Calculations on mobile holes (h⁺) in ZrTe5 (zirconium pentatelluride) (Cmcm, orthorhombic) with HSE06 + spin-orbit coupling yield a highest power factor over relaxation time (with a coefficient of at least 100 microvolt per K, 300 K) of 9.9 ×10¹⁰ W/(m K² s). Calculations on CdBeTe2 (Cm, monoclinic) with r2SCAN + spin-orbit coupling yield a undoped Seebeck coefficient with scattering by density of states (900 K) of 460 μV/K. With DFT-HSE06, we obtain for Li2EuGeS4 (I-42m, tetragonal) an electronic permittivity of 4.82, a refractive index of 2.19, a birefringence of 0.006, a reflectance below the gap of 0.140 and an electronic polarisability of 22.0 Å³ per formula unit. With HSE06 + spin-orbit coupling, we obtain for holes in Ba3SiO5 (P-43m) a Seebeck coefficient at 900 K (doping 1e+18 per cm³) of 848 μV/K, a Seebeck coefficient at 900 K (doping 1e+19 per cm³) of 650 μV/K, a Seebeck coefficient at 900 K (doping 1e+20 per cm³) of 451 μV/K and a Seebeck coefficient at 900 K (doping 1e+21 per cm³) of 251 μV/K. With r2SCAN+U, we obtain for Mn4SiO7 (P63, hexagonal) (T/K = 300) a frequency below which heat is carried (50%) of 66 cm-1 and a frequency below which heat is carried (90%) of 219 cm-1. With r2SCAN + spin-orbit coupling, we obtain for mobile holes (h⁺) in Ag2HgGeTe4 (I-4, tetragonal) (remark: The undoped crystal's own electrons and holes change the coefficient by 10 μV/K or more up to 10¹⁹ per cm³ at 300 K, up to 10¹⁹ at 600 K and up to 10²⁰ at 900 K, and the second set's often at heavier doping and lower temperature too. Those values, of which some even have their sign reversed, hang on the gap, and on giving electrons and holes the same relaxation time. r2SCAN usually makes a gap too narrow. HSE06 gives these bands a gap of 0.33 eV) a Seebeck coefficient at 600 K (doping 1e+18 per cm³) of -55 μV/K, a Seebeck coefficient at 600 K (doping 1e+19 per cm³) of 86 μV/K, a Seebeck coefficient at 600 K (doping 1e+20 per cm³) of 166 μV/K and a Seebeck coefficient at 600 K (doping 1e+21 per cm³) of 64 μV/K. Calculations on BaMgVF6 (P-31c, trigonal) with r2SCAN+U yield a vibrational free energy (50 K) of 48 meV/atom, a vibrational free energy (100 K) of 45 meV/atom, a vibrational free energy (200 K) of 31 meV/atom, a vibrational free energy (298 K) of 8 meV/atom, a vibrational free energy (600 K) of -101 meV/atom and a vibrational free energy (1000 K) of -304 meV/atom. Calculations on BaMn2(PO4)2 (R-3, rhombohedral) (T/K = 600) with r2SCAN+U yield a lattice thermal conductivity (a) of 1.6 W/(m K), a lattice thermal conductivity (b) of 1.6 W/(m K) and a lattice thermal conductivity (c) of 1.0 W/(m K). Calculations on electrons in the conduction band of MgHg2Cd2Se5 (I-4m2, tetragonal) with HSE06 + spin-orbit coupling yield a Seebeck coefficient at 600 K (doping 1e+18 per cm³) of -293 μV/K and a Seebeck coefficient at 600 K (doping 1e+19 per cm³) of -125 μV/K. With r2SCAN + spin-orbit coupling, we obtain for mobile holes (h⁺) in BaGa2O3S (Imm2, orthorhombic) (remark: The holes are so heavy that they may hop rather than move in bands, which the calculation assumes) a highest power factor over relaxation time (300 K) of 8.6 ×10¹⁰ W/(m K² s), a highest power factor over relaxation time (600 K) of 6.7 ×10¹⁰ W/(m K² s) and a highest power factor over relaxation time (900 K) of 7.8 ×10¹⁰ W/(m K² s). With DFT-r2SCAN, we obtain for LaCO (C2/m, monoclinic) a nearest neighbours (C–C) of 1.25 Å and a nearest neighbours (La–O) of 2.40 Å. With r2SCAN+rVV10, we obtain for Hg4BeSe5 (I-4, tetragonal) a volume of 26 Å³ per atom. Calculations on ScGe2 (Cmcm) (at 300 K) with DFT-r2SCAN yield a frequency below which heat is carried (50%) of 68 cm-1 and a frequency below which heat is carried (90%) of 142 cm-1. With DFT-r2SCAN, we obtain for Na2CdGe2S6 (Cc) (remark: signs depend on the cell's orientation) a piezoelectric stress coefficient (e31) of 0.10 C/m², a piezoelectric stress coefficient (e32) of -0.04 C/m², a piezoelectric stress coefficient (e33) of 0.05 C/m² and a piezoelectric stress coefficient (e35) of 0.25 C/m². Calculations on Ca4TbO(BO3)3 (terbium calcium oxyborate) (Cm, monoclinic) with DFT-r2SCAN yield a static dielectric constant of 10. With r2SCAN + spin-orbit coupling, we obtain for Bi3ScSe6 (P21/m, monoclinic) (remark: The undoped crystal's own electrons and holes change the coefficient by 10 μV/K or more up to 10¹⁹ per cm³ at 600 K and up to 10²⁰ at 900 K, and the second set's often at heavier doping and lower temperature too. Those values, of which some even have their sign reversed, hang on the gap, and on giving electrons and holes the same relaxation time. r2SCAN usually makes a gap too narrow. HSE06 gives these bands a gap of 0.56 eV) a undoped Seebeck coefficient (third, 300 K) of -97 μV/K, a undoped Seebeck coefficient (third, 600 K) of 285 μV/K and a undoped Seebeck coefficient (third, 900 K) of 192 μV/K.